Computed values

Compound, Space group, Case, Functional, Remark, Result
Ag2SnCl4, I4/mmm, -, r²SCAN+rVV10, -, formation enthalpy -0.85 eV atom⁻¹
Mg21Ta10N30, Cm, -, PBEsol, -, mean atomic volume 10.4 Å³ per atom
ReIrSi2(10-1), P21, -, r2SCAN, -, work function Φ 5.21 eV
LaCdPTe, P3m1, -, r2SCAN, -, magnetization M 0.00 μB per atom
Mo2Tc2C3(0001), P-6m2, -, r2SCAN, -, surface energy 3.28 J m-2
NiAs-type titanium arsenide(10-10), P63/mmc, -, r2SCAN, "on (10−10), N next to Ti, H to As and Ti", "energy barrier for NH3 dissociation from the molecularly adsorbed state (r²SCAN) 0.90 eV; ETS(NH3 dissociation, r²SCAN) -0.28 eV"
AlZrTe, P4/nmm, -, r2SCAN, -, elastic shear modulus 47 GPa; modulus of elasticity 119 GPa
Mn2Cr5SbO12, P-1, -, r²SCAN+U, -, mean atomic volume 10.5 Å³ per atom
rhombohedral perovskite mercury titanate(10-11), R-3c, -, r2SCAN, -, surface energy 0.79 J m-2
Zn3Ga10Ge3P16, P-43n, -, r2SCAN, -, ρ 4.14 g/cc; energy relative to competing phases 1 meV/atom; cohesive energy per atom 3.52 eV atom⁻¹
Ta6CN2(2-1-11), P-31m, -, PBEsol, -, work function Φ 4.63 eV
SrY9Ga2S8, P2/m, (10-3) surface, PBEsol, -, surface energy 0.73 J m-2
tin(IV) sulfide, P-3c1, -, r²SCAN+rVV10, -, mean atomic volume 24.4 Å³ per atom
KB3C3N2, P-6m2, -, r2SCAN, -, formation enthalpy -0.62 eV atom⁻¹
NaAg3Th2O6, C2/m, neutral vacancy on the oxygen sublattice, r2SCAN, -, M_tot(with vacancy) − M_tot(pristine) 0.00 μB
K2TiO2(O2), C2/c, start: r²SCAN, GW (G0W0@r²SCAN), -, calculated VBM–CBM gap 6.03 eV